Formula & System & Method & Remark & O 1s XPS binding energy shift (initial-state approximation) referenced to the mean of all O sites in the defect-free film [eV] & Initial-state O 1s core-level shift (CLS) from the same atom's binding energy in the pristine structure [eV] \\
\hline
low-density non-crystalline InGaZnO$_{4}$ (mass density 5.53 g/cm³) & O atom (bonded to 4 In; 3.52 Å from the defect) at interstitial H (charge -1; as a hydroxyl; nearest metals Ga at 2.4 Å, In at 2.6 Å, In at 2.7 Å, Ga at 2.7 Å and Ga at 2.9 Å) & r2SCAN & not checked against measurements; a learned potential made the glass; metals trap two of the electrons, and in HSE06 such forms are almost never as stable as charge +1; without the cell's charged background, about 0.2 eV higher per unit of positive charge; with the core hole its sign may differ & -0.17 & -0.25 \\